Simulation summary

According to PET-MAD-S 1.6 (machine-learned potential), a (11-20)-oriented Cd2PI surface (space group R3m) (d_slab = 8.7 Å) has an E_surf of 0.3 J/m2.
At the PET-MAD-S 1.6 (machine-learned potential) level, a (110)-oriented InBTeF4 surface (space group F-43m) (d_slab = 13.6 Å) (remark: doubtful: the cells may differ in a second way, such as a distortion that only some of them made, so their differences needn't come from the stated change) shows an E_surf of -0.6 J/m2.